Calculated properties

B substituting for W in amorphous W36Si14N50, sample mean, one value per site by PBEsol on r²SCAN geometries (remark: not checked against measurements; a learned potential made the glass; some hops don't start from their lowest state; sites were chosen for an easy hop of the host's atom) → barrier to hop into a neighbouring W vacancy 1.32 eV
Mg on W's site in amorphous W64B20N16, mean over sites by RPBE on r²SCAN geometries (remark: not checked against measurements; a learned potential made the glass; some hops end in hardly any well; only 2 sites gave a value; sites were chosen for an easy hop of the host's atom) → barrier to hop into a neighbouring W vacancy 0.22 eV, activation energy of the vacancy hop relative to W's own (barrier difference less binding) -1.07 eV
Ag on W's site in amorphous W50Si20N30, mean over sites by RPBE on r²SCAN geometries (remark: not checked against measurements; a learned potential made the glass; some hops end in hardly any well; only 2 sites gave a value; sites were chosen for an easy hop of the host's atom) → barrier to hop into a neighbouring W vacancy 0.28 eV
Ge substituting for W in amorphous Ni55W45, sample mean, one value per site by RPBE on r²SCAN geometries (remark: not checked against measurements; a learned potential made the glass; some hops end in hardly any well; only 1 site gave a value; sites were chosen for an easy hop of the host's atom) → barrier to hop into a neighbouring W vacancy 0.08 eV